Computed values

r²SCAN+rVV10 run on NO on fluorinated cubic bixbyite Y₂O₃(111) with F_br at 3.1 nm⁻², undissociated, 0.52 molecules/nm² (remark: not checked against measurements) finished: adsorption energy E_ads (negative = exothermic) = -0.51 eV
rev-vdW-DF2 run on adsorbed CH₃CH₂CH₂CH₃ on Al/Ru-terminated RuAl(110) (remark: this method missed its lab check) finished: E_ads (negative if bound) = -0.65 eV, formation energy referenced to gas-phase CH₄ and H₂ = 1.31 eV
HSE06-D3//r²SCAN+rVV10 run on acetic acid adsorbed on β-Si3N4(0001) with 6.0 Cl and 6.0 NH per nm², coverage 0.67 per nm², intact (remark: not checked against measurements) finished: adsorption energy E_ads (negative = exothermic) = -0.29 eV
rev-vdW-DF2 run on AlH3(N(CH3)3) adsorbed on Al/Sc-terminated Al3Sc(111) precovered with 7.7 Br per nm², periodic surface cell of 1.16 square nanometres (remark: this method missed its lab check on clean surfaces; an adsorbed state may be short-lived; only a state on top of the layer, and a chemisorbed one may have been missed; it may split as it lands) finished: E_ads (negative if bound) = -0.39 eV
rev-vdW-DF2 run on Ta(CH₃)₃Cl₂ adsorbed on the Al-terminated Al₃Ta(110) surface pre-covered by 17.9 Ta nm⁻², periodic surface cell of 1.4 square nanometres (remark: this method missed its lab check on clean surfaces; it may split as it lands) finished: E_ads (negative if bound) = -5.51 eV
RPBE//rev-vdW-DF2 run on MoF₆/Mo₃Si(110) (Si termination, CH₃ precoverage 5.9 nm⁻²), periodic surface cell of 1.35 square nanometres (remark: the same calculation in rev-vdW-DF2 missed its lab check on clean surfaces; the layer rearranges into a higher form than its reference, and a lower one may exist) finished: E_ads (negative if bound) = 0.10 eV, ΔΔE_ads vs. clean surface (positive = weaker binding) = 1.36 eV
optB88-vdW//rev-vdW-DF2 run on HCl adsorbed on Si-terminated IrSi(011) (axes b < a < c) precovered with 12.7 F per nm², 1.57 nm² cell (remark: the same calculation in rev-vdW-DF2 missed its lab check on clean surfaces; the surface itself rearranges; the layer rearranges into a lower form than its reference; the layer has a lower arrangement that the search missed; the search may have missed a lower arrangement of the layer; may include a further rebuilding of the surface; the layer is metastable) finished: E_ads (negative if bound) = -0.19 eV, ΔΔE_ads vs. clean surface (positive = weaker binding) = 0.17 eV
rev-vdW-DF2 run on N₂ adsorbed on Ru(0001) precovered with 2.9 tmm per nm², 1.02 nm² cell, tmm: trimethylenemethane (remark: this method missed its lab check on clean surfaces) finished: E_ads (negative if bound) = -0.43 eV, ΔΔE_ads vs. clean surface (positive = weaker binding) = 0.31 eV
rev-vdW-DF2//r²SCAN+rVV10 run on adsorption structure of WF₆ on bare, non-hydroxylated m-WO₃(001), undissociated, 0.92 molecules/nm² (remark: not checked against measurements) finished: adsorption energy E_ads (negative = exothermic) = -0.45 eV
RPBE//rev-vdW-DF2 run on CoCl₂ adsorbed on the CH₃CH(CH₂)CH₃-precovered (3.3 nm⁻²), Al/Co-terminated CoAl(110) surface, periodic surface cell of 0.91 square nanometres (remark: the same calculation in rev-vdW-DF2 missed its lab check on clean surfaces) finished: E_ads (negative if bound) = -1.48 eV
HSE06-D3//r²SCAN+rVV10 run on SiMe3(NMe2) adsorbed on AlN(10-10), with one NH2 on each top Al and one H on each top N, coverage 1.08 per nm², intact (remark: not checked against measurements) finished: adsorption energy E_ads (negative = exothermic) = -0.64 eV
RPBE//rev-vdW-DF2 run on IrH(PF₃)₄(ads) on NH-precovered Ir(111) with a NH areal density of 5.6 × 10^14 cm⁻², periodic surface cell of 1.61 square nanometres (remark: the same calculation in rev-vdW-DF2 missed its lab check on clean surfaces; the layer has a lower arrangement that the search missed; the search may have missed a lower arrangement of the layer) finished: E_ads (negative if bound) = 0.31 eV
r²SCAN+rVV10 run on SiH(NMe2)3 adsorbed on Si(111), with one Cl on each top Si atom, undissociated, 0.87 molecules/nm² (remark: not checked against measurements; the gap nearly closes, so it's sensitive to the cell and method) finished: adsorption energy E_ads (negative = exothermic) = -0.48 eV
r²SCAN+rVV10 run on TaF5 adsorbed on bare monoclinic HfO2(-111), coverage 0.76 per nm², intact (remark: not checked against measurements; counts from the monomer, though the vapour can be largely dimers; at best metastable, as a reacted form is lower in r2SCAN+rVV10) finished: adsorption energy E_ads (negative = exothermic) = -3.58 eV
r²SCAN+rVV10//rev-vdW-DF2 run on AlH(CH₃)₂ adsorbed on the PF₃-precovered (3.2 nm⁻²), Al/Ni-terminated NiAl(110) surface, periodic surface cell of 0.94 square nanometres (remark: the same calculation in rev-vdW-DF2 missed its lab check on clean surfaces) finished: E_ads (negative if bound) = -1.94 eV, ΔΔE_ads vs. clean surface (positive = weaker binding) = 0.14 eV
vdW-DF2 run on methanol vapor adsorbed on unpassivated Ni(100), undissociated, 1.04 molecules/nm² (remark: the same calculation in r2SCAN+rVV10 missed its lab check) finished: adsorption energy E_ads (negative = exothermic) = -0.47 eV